Task: estimate the GGA-PBEsol result for LiBa2AgP2 (P-6m2) (remark: without LO-TO splitting).
Answer: top optical phonon 370 cm⁻¹

Q: What does PET-MAD-S 1.6 (machine-learned potential) give for In3Bi3Se7S (R3m) (+2.25% biaxial strain in the (11-20) plane)?
A: The volume is 31.0 Å³ per atom.

Q: What does rVV10+SOC give for Mg4CoSTe4 (I-4)?
A: The net moment is 0.29 μB per atom.

Q: What does HSE06+BSE give for YScCO (P6_3mc)?
A: The median energy of the optical transitions is 4.534 eV.

Q: What does PBEsol+D3 give for C6HBr2N3O6 (C2) (at 4.5 GPa)?
A: The theoretical band gap is 1.95 eV.

Task: estimate the HSE result for Zr7Ni6 (R-3m).
Answer: density of states within about 0.4 eV of the Fermi level 0.766 states/eV per atom

Q: What does r2SCAN+rVV10 give for NbTi2SSe5 (P3m1) (+1% biaxial strain in the (0001) plane)?
A: The strain normal to the (0001) plane is -0.535 %.

Q: What does HSEsol give for Au2GaSb2 (Cmc21)?
A: The density of states within about 0.2 eV of the Fermi level is 0.340 states/eV per atom.